DFT results

Compound; Space group; Theory; Mean Bader charge of Mo [e]; Mean Bader charge of Al [e]
Mo₃Al; Pm-3n, #223; r2SCAN; -0.39; 1.17